Computed values

formula  case  functional  remark  result
cubic diamond (carbon)  beryllium substitutional neighboring a nitrogen substitutional, in its lowest form at each charge  HSE06  a charge isn't stable at this strain  formation energy shift for q = +1 at EF = EV under -2% in-plane biaxial strain on (001), energetically preferred orientation 450 meV; formation energy shift for q = +1 at EF = EV under +2% in-plane biaxial strain on (001), energetically preferred orientation -155 meV
ZnTe (zinc telluride)  zinc-site aluminum neighboring an interstitial hydrogen atom, in its lowest form at each charge  HSE06  the pair may not be bound; it may have changed its form; not checked against measurements  formation energy shift for q = +2 at EF = EV under -2% in-plane biaxial strain on (001), energetically preferred orientation 246 meV